DFT results

indium interstitial in amorphous Ta₃N₅ (for q = +3, averaged over cells with only the lowest-energy site of each counted) was studied in r²SCAN (remark: a learned potential made the glass), where its Bader charge of In equals 1.69 e and its total spin moment M_tot equals 0.0 μ_B.
indium interstitial in amorphous Ni₅₅W₄₅ (atom relaxed after insertion at the largest voids, unweighted mean over sites) was studied in r²SCAN (remark: a learned potential made the glass), where its QTAIM charge of In at the saddle point of the hop with the smallest migration barrier equals 0.26 e, its Bader volume of In at the transition state of the easiest hop equals 15.6 Å³, its In magmom at the transition state of the easiest hop equals 0 μ_B and its NN distance of In (saddle point, lowest-barrier hop) equals 2.44 Å.
An In-for-Ta substitution in TaB₂ [P6/mmm, no. 191] was studied in r²SCAN, where its Bader charge on In equals 1.37 e, its μ(In) equals 0 μ_B, its relaxation volume equals 4.6 Å³, its closest In-B contact equals 2.47 Å and its closest In-Ta contact equals 3.09 Å.
indium interstitial in amorphous Ta₄N (atom relaxed after insertion at the largest voids, unweighted mean over sites) was studied in r²SCAN (remark: a learned potential made the glass), where its Bader charge of In at its equilibrium site equals -0.70 e, its In Bader volume at the local minimum equals 20.1 Å³, its magnetic moment of In at rest equals 0 μ_B and its shortest In–X distance (X = any atom), relaxed geometry equals 2.69 Å.